DFT results

HSE06 on r2SCAN geometries gives an O atom (bonded to 1 Ga and 2 Zn at 1.84 to 1.95 Å) in amorphous In-Ga-Zn oxide (In:Ga:Zn = 1:1:4) (defect-free, quenched sample 3) (remark: such values missed their lab check; a learned potential made the glass) a C_Q(¹⁷O) of 4.85 MHz. scalar-relativistic r2SCAN predicts that an isolated neutral Na–Ta atom pair (energetically lowest electronic state obtained) has a highest occupied molecular orbital (HOMO) energy at r = 2 Å of -3.07 eV, a highest occupied molecular orbital (HOMO) energy at r = 2.2 Å of -3.02 eV, a highest occupied molecular orbital (HOMO) energy at r = 2.4 Å of -2.96 eV and a highest occupied molecular orbital (HOMO) energy at r = 2.6 Å of -2.93 eV. one-shot HSE06 on r2SCAN+rVV10 orbitals and geometries predicts that a free-standing (100) film of 6 cation layers cut from polar orthorhombic (Pca21) ZrO2 (polar axis c, with 2 HF taken up on each face per 26 Å² cell) (remark: not checked against measurements; sensitive to the arrangement of H; the k-mesh can miss a band edge) has a two-surface average ionization energy (IE) of 8.47 eV, an electron affinity averaged over both surfaces of 2.77 eV and a calculated E_g (counting any surface states) of 5.70 eV. PBEsol gives wurtzite Al0.75Sc0.25N containing 8.33 at.% gallium relative to total cations ((0001) film, -2% epitaxial strain, one Al32Sc12Ga4N48 SQS supercell, single-domain state) (remark: not checked against measurements) a second-order elastic constant C11 of 329 GPa, a second-order elastic constant C12 of 161 GPa, a second-order elastic constant C13 of 131 GPa, a second-order elastic constant C33 of 285 GPa and a second-order elastic constant C44 of 82 GPa. transition-state theory with Eckart tunneling on PW6B95-D3(BJ)//ωB97X-D3(BJ) predicts that the gas-phase reaction HfCpCl3 + SiH(NH2)3 → HfHCl3 + Si(NH2)3(cyclo[CHCHCHCHCH]) (second reactant: a molecular model of a hydride on nitride; surface modeled: silicon nitride) (remark: not checked against measurements; another of the model's groups binds in the highest saddle, which may lie too low) has a common logarithm of the high-pressure limiting rate coefficient in cm³ molecule⁻¹ s⁻¹ at 100 °C of -37.1, a common logarithm of the high-pressure limiting rate coefficient in cm³ molecule⁻¹ s⁻¹ at 200 °C of -31.4, a common logarithm of the high-pressure limiting rate coefficient in cm³ molecule⁻¹ s⁻¹ at 300 °C of -28.7 and a common logarithm of the high-pressure limiting rate coefficient in cm³ molecule⁻¹ s⁻¹ at 400 °C of -26.9. r2SCAN + Kubo-Greenwood on PBEsol geometries gives vacancies created by randomly removing Zr atoms in zirconium nitride in Fm-3m, no. 225 (concentration 6% on the zirconium sublattice, 2.9 per 100 sites overall, frozen ions, orientationally averaged) (remark: not checked against measurements) a residual electrical resistivity of 18.0 micro-ohm cm and a ρ_res/c (c = defect concentration) of 6.2 μΩ cm per % of sites. harmonic transition-state theory on optB88-vdW//rev-vdW-DF2 gives the reaction CH3NH2* → CH2NH2* + H* on Sc/Si-terminated ScSi(010) (axes c < a < b) (remark: the same calculation in rev-vdW-DF2 missed its lab check on barriers) a log10(k_rev/s⁻¹) at 300 °C, per site at unit coverages of 2.1 and a log10 of the fraction of gas-phase collisions with the surface that lead to reaction at 300 °C of -3.1. PBE0-D3(BJ)//ωB97X-D3(BJ) predicts that the W(NH3) + CO dissociation channel of the isolated W(CO)(NH3) molecule (remark: not checked against measurements) has an energy required to break the bond at T = 0 K of 1.80 eV. optB88-vdW//r2SCAN+rVV10 gives the reaction [CHO2]* + MoO2Cl2 → Cl* + [CHO2]MoO2Cl* at a full inhibitor layer of HCOOH (bound by HCOOH + OH* → CHO2* + H2O; 4.5 per nm²), less one molecule per cell, on amorphous Al2O3 with 7.2 OH per nm² (1.11 nm² cell) (remark: not checked against measurements; one patch of a glass that a learned potential made; other bonds change too; the slab has a lower form) a TS energy relative to separated reactants of 0.00 eV, a transition-state energy relative to the adsorbed state of 0.94 eV and an E(adsorbed products) − E(separated reactants) of -0.46 eV. r²SCAN gives an In atom (with a share of the trapped electrons; neighbours O at 2.08, 2.22, 2.26 and 2.29 Å; nearest metal In at 2.88 Å; 1.91 Å from the defect) at an O vacancy (charge 0; the missing O was bonded to 3 In and 1 Ga; nearest metals In at 1.9 Å, In at 2.2 Å, In at 2.5 Å, Ga at 3.1 Å and Ga at 3.5 Å) in amorphous InGaO_x (In/Ga = 3/1) (remark: not checked against measurements; a learned potential made the glass; it may ionize in a larger cell; includes a lasting rearrangement of the glass; with the core hole its sign may differ) an initial-state In 1s core-level shift (CLS) from the mean In binding energy in the defect-free film of 0.20 eV and an initial-state contribution to the In 1s binding energy shift, referenced to the same atom with no defect present of -0.41 eV. vdW-DF2 predicts that EtI adsorbed on TiN(111), with a full layer of O in the places of the next N (intact molecule, surface coverage 1.08 nm^-2) (remark: not checked against measurements; an idealized termination) has an E_ad (negative values indicate attraction to the surface) of -0.38 eV. transition-state theory on rev-vdW-DF2//r2SCAN+rVV10 predicts that bis(ethylbenzene)molybdenum adsorbed on a-Si3N4 slab terminated by NH2 (4.3 nm⁻²) and NH (4.3 nm⁻²) (1.16 nm² periodic slab, gas held at 10 Pa) (remark: not checked against measurements; a structure isn't fully relaxed; crowded by its periodic images; one patch of a glass that a learned potential made; the slab has a lower form) has a log₁₀ of the equilibrium fractional surface coverage of the undissociated molecule at 250 °C, reactions excluded of -6.3.